- bare (001) surface of the monoclinic polymorph of ZrO2, ordered monolayer of the phosphonic acid C12H27O3P (R-PO(OH)2 → RPO3H* + H*, R = dodecyl, H* on a surface anion), 3.73 molecules per nm², 1 per cell: optB88-vdW on rev-vdW-DF2 geometries (remark: this kind of calculation missed its lab check; such changes were mostly too negative; the surface may rebuild to a lower form; includes a rearrangement of the surface) Φ_coated − Φ_uncoated (step in E_vac at zero band bending) -1.28 eV
- silylating agent trimethylchlorosilane adsorbed on unpassivated ruthenium (10-10), coverage 1.09 per nm², reacted: split into SiC2H6 (on Ru), CH3 (on Ru) and Cl (on Ru), 1 Si-C and 1 Si-Cl bonds opened: rev-vdW-DF2 (remark: the same calculation in r2SCAN+rVV10 missed its lab check; other products may be lower) energy change on reactive adsorption of the gas-phase molecule (negative if exothermic) -2.68 eV
- dried amorphous SiO2, with strained, exposed Si and 1.4 free OH per nm², band of the bend of OH bonded to Si (one mode per cell) at the reacting site before the step O-H* + SiMe3(NMe2) → O-SiMe3* + HNMe2, 1.5 nm² cell: DFT (PBEsol) (remark: not checked against measurements; one small patch, and a learned potential made the glass; rough, from few k-points) IR band intensity per simulation cell (sum over both field directions parallel to the surface) 280 km/mol
- monoclinic ZnGaInO4 (P2/m), Al–vacancy defect pair (Al_Zn–V_Zn), with its cations ordered, net spin 1 μB at charge +2 and 0 μB at charge +1: DD-r²SCAN (remark: one charge is never the lowest (negative U)) mass-weighted atomic displacement between the relaxed +2 and +1 charge states 3.14 amu^½ Å, peak atomic displacement for the +2/+1 charge-state pair 0.28 Å
- a-InGaZnO (In:Ga:Zn = 1:4:1), Zn atom (bonded to 4 O; 2.36 Å from the defect) at interstitial H (charge -1; as a hydroxyl; nearest metals Zn at 2.4 Å, Ga at 2.4 Å, Ga at 2.4 Å, Ga at 2.5 Å and Ga at 2.7 Å): HSE06 on r²SCAN geometries (remark: such values missed their lab check; a learned potential made the glass; metals trap two of the electrons, and in HSE06 such forms are almost never as stable as charge +1; includes a lasting rearrangement of the glass) ⁶⁷Zn quadrupole coupling constant (C_Q) 21.7 MHz
- reaction Mo((CH3)3CN)2(N(CH3)2)2(g) + 12 HCOOH(g) → Mo(s) + 2 CH3C(CH2)CH3(g) + 8 CO2(g) + 8 CO(g) + 13 H2(g) + 4 NH3(g): RPBE//rev-vdW-DF2 (remark: this method missed its lab check, putting depositions too far uphill) ΔE_elec of reaction 6.63 eV, Gibbs free energy change at 200 °C for gaseous reactants and products each at 1 bar -10.37 eV, Gibbs free energy change at 300 °C for gaseous reactants and products each at 1 bar -13.25 eV, Gibbs free energy change at 400 °C for gaseous reactants and products each at 1 bar -16.16 eV
- Al(acac) adsorbate on the (100) face of Rh, acac: acetylacetonate: optB88-vdW//rev-vdW-DF2 (remark: the same calculation in rev-vdW-DF2 missed its lab check) formation energy relative to Al(s), CH4(g), H2O(g) and H2(g) 1.22 eV
- wurtzite GaN (P6_3mc), Fe–Mg defect pair (Fe_Ga–Mg_Ga), in its lowest form at each charge: HSE06 hybrid DFT (remark: not checked against measurements) V_rel (q = 0) 2.9 Å3, slope of the defect formation energy versus biaxial strain in the (001) plane (tensile positive) for charge state 0 -92 meV/%, strain sensitivity of the defect formation energy under [100] uniaxial tensile stress, signed minimum over orientations (q = 0) -47 meV/%, strain sensitivity of the defect formation energy under [100] uniaxial tensile stress, signed maximum over orientations (q = 0) -23 meV/%
- zinc-blende ZnSe (F-43m), Ge substitutional on Zn (Ge_Zn), neutral: HSE06 (partly with r²SCAN force constants) + T-matrix (remark: not checked against measurements; from a small supercell, whose images affect the defect strongly) f_res,min from the phonon scattering phase shifts, sharp or broad resonance 1.2 THz
- alpha-Al2O3 (R-3c), vanadium substitutional on Al, net spin 0 μB at charge +2 and 1 μB at charge +1: r2SCAN meta-GGA mass-weighted atomic displacement between the relaxed +2 and +1 charge states 1.12 amu^½ Å, peak atomic displacement for the +2/+1 charge-state pair 0.11 Å
- a-InGaZnO (In:Ga:Zn = 1:3:6), O atom (bonded to 1 Ga and 3 Zn; 3.19 Å from the defect) at an O vacancy (charge +2; the missing O was bonded to 2 Ga and 1 Zn; nearest metals Ga at 1.8 Å, Zn at 1.9 Å, Ga at 2.7 Å, In at 3.1 Å and Zn at 3.1 Å): LAK on r²SCAN geometries (remark: such values missed their lab check; a learned potential made the glass; the sign means little, as η is near 1) ¹⁷O quadrupolar coupling constant C_Q -4.39 MHz
- NiSi2 (Fm-3m), Na migration by the vacancy mechanism, on Si's site, paired with a vacancy of Si: r2SCAN meta-GGA (remark: not checked against measurements) binding energy of the solute–vacancy pair (positive values mean binding) 0.06 eV
- a-InGaZnO (In:Ga:Zn = 2:1:3), Zn atom (bonded to 4 O; to 5 O without the defect; 3.74 Å from the defect) at interstitial H (charge -1; as H on metal; nearest metals Zn at 1.6 Å, Zn at 1.7 Å, Ga at 2.5 Å, Zn at 2.5 Å and Ga at 3.0 Å): HSE06 on r²SCAN geometries (remark: such values missed their lab check; a learned potential made the glass; usually not the lowest form at this charge) ⁶⁷Zn quadrupole coupling constant (C_Q) 18.4 MHz
- one Pt atom on free-standing monolayer 1H-MoS2 with Re in place of one Mo: HSE06+rVV10 on r²SCAN+rVV10 geometries (remark: the same calculation in r2SCAN+rVV10 missed its lab check; a lower state that displaces an atom of the sheet isn't counted) most favourable site energy, adatom on the perfect sheet taken as zero 0.02 eV
- Si at the Σ5 (210)[001] symmetric tilt grain boundary in fcc Al, substituting on the most compressed Al site, one solute atom per 0.89 nm²: r2SCAN meta-GGA (remark: this method missed its lab check) E_seg vs. substitutional solute in bulk Al (E_seg < 0: segregation favored) -0.02 eV
- bixbyite In2O3, Au substitutional on In (Au_In), on the In site with 6 O neighbours at a mean 2.18 Å, net spin 1 μB at charge +1 and 0 μB at charge 0, in a metastable form at charge 0: r²SCAN + one-dimensional multiphonon theory with HSE06 coupling (remark: one charge is never the lowest (negative U); the host also self-traps holes; from an extrapolated curve; such values missed their lab check badly, and real capture can be far faster) direct MPE hole capture cross section at 300 K (initial charge 0) 1.5e-15 cm²
- the reaction Ti(C6H6)2* → Ti(C6H6)* + C6H6* on Si-terminated C54-TiSi2(111) precovered with 3.9 N(CH3)2 per nm², 1.82 nm² cell: RPBE//rev-vdW-DF2 (remark: the barrier may be too high, as the path starts above the reactants' lowest state; the layer rearranges into a higher form than its reference, and a lower one may exist; the search may have missed a lower arrangement of the layer; DFT didn't follow the whole path; it binds differently on the clean surface; the clean surface's value is doubtful) transition-state energy relative to that on the clean surface, both referenced to the gas phase 3.07 eV
- bare w-ZnO(10-10), ordered monolayer of the phosphonic acid C11H23O3P (R-PO(OH)2 → RPO3H* + H*, R = undec-10-enyl, H* on a surface anion), 2.39 molecules per nm², 2 per cell: rev-vdW-DF2 (remark: protons moved, so the layer isn't quite the equation's product) n(gauche) for the tail bonds 0 per cell, ⟨N_bonds⟩ (molecule–surface) 2 per molecule, mean O_ads–Zn_surf bond length 1.94 Å
- cubic Y2O3, F–Si defect pair (F_O–Si_Y), in its lowest form at each charge: HSE06 hybrid DFT (remark: the supercell may bias an open shell's anisotropy; not checked against measurements) formation energy change ΔE_form at the VBM for defect charge -1 and a -1.5% hydrostatic change in cell volume 83 meV, formation energy change ΔE_form at the VBM for defect charge -1 and a +1.5% hydrostatic change in cell volume -92 meV, change in defect formation energy at -2% biaxial strain in the (001) plane, most favorable orientation, charge state -1, Fermi level at the VBM -37 meV, change in defect formation energy at +2% biaxial strain in the (001) plane, most favorable orientation, charge state -1, Fermi level at the VBM -289 meV, change in defect formation energy at -1% strain under uniaxial stress along [110] for charge state -1, most favorable orientation, Fermi level at the VBM -56 meV, change in defect formation energy at +1% strain under uniaxial stress along [110] for charge state -1, most favorable orientation, Fermi level at the VBM -85 meV
- free-standing rutile (P42/mnm) SnO2(110) slab with 6 cation layers, 2×1 cell, bare, doped with 2 Al for Sn and 1 O vacancy per 43 Å² cell, dopants in the middle layers: r²SCAN+rVV10 (remark: not checked against measurements) solution energy (taking up corundum and giving off rutile SnO2) 1.138 eV per Al, size of the change in the vacuum-level discontinuity caused by doping 0.08 eV
- protolytic elimination of CH3OH from SiH2(OCH3)2 + H2 to form SiH3OCH3 in the gas phase: transition-state theory with Eckart tunneling on ωB97M-V//ωB97X-D3(BJ) (remark: this method missed its lab check on rates) log10 of the reaction efficiency k/k_coll at 100 °C in the high-pressure limit -33.4, log10 of the reaction efficiency k/k_coll at 200 °C in the high-pressure limit -27.1, log10 of the reaction efficiency k/k_coll at 300 °C in the high-pressure limit -23.0, log10 of the reaction efficiency k/k_coll at 400 °C in the high-pressure limit -20.0
- antipolar Pbca phase of HfO2 with Y and Mo substituted on 12.5% and 6.25% of the cation sites, respectively, stress-free, one quasi-random Hf26Y4Mo2O64 cell: r²SCAN+rVV10 volume per cation 33.47 Å3
- ZrCl4 adsorbed on AlN(0001), with three F for every four top Al atoms, coverage 1.00 per nm², intact: r²SCAN+rVV10 (remark: the slab has an unscreened polarization field; a bond of the surface opens) substrate deformation energy E_def,sub 1.62 eV, deformation energy of the adsorbate 1.31 eV, adsorbate-surface interaction energy E_int at the adsorbed geometry -6.38 eV, ΔEc,nl on adsorption (nonlocal dispersion term) -0.50 eV, ΔZPE_ads 0.04 eV, largest harmonic wavenumber of the adsorbed species 428 cm⁻¹
- cubic W (Im-3m), adsorbed atomic F on the (110) surface, unreconstructed, with the step along [1-11], on the vicinal (5 4 -1) surface with terraces 11.6 Å wide, one F per 8.2 Å of step, with F at the step, bonded to 2 W of the step's edge: DFT (PBEsol) z − z(unrelaxed step edge) 1.29 Å, in-plane offset Δx from the unrelaxed step edge in the step-down direction 0.64 Å, nearest F–W separation 2.10 Å